{"compound": "Mg2ZnCd3SeSTe4", "space_group": "Cm", "method": "DFT-PBEsol", "formation energy [eV per atom]": -0.6}
{"compound": "φ-AgIn2", "space_group": "I4/mcm", "method": "r²SCAN+SOC", "density of states within about 0.4 eV of the Fermi level [states/eV per atom]": 0.378}
{"compound": "tetragonal ordered In0.125Ga0.875P", "space_group": "I-4m2", "system": "Ge_P defect (next to 4 Ga), substitution level 1/16", "method": "DFT-r2SCAN", "remark": "doubtful", "net spin moment of the cell [μB]": 0.222, "largest spin moment on one atom [μB]": 0.039}
{"compound": "Mg2LaAs2", "space_group": "P-3m1", "method": "DFT-r2SCAN", "formation energy [eV per atom]": -1.1}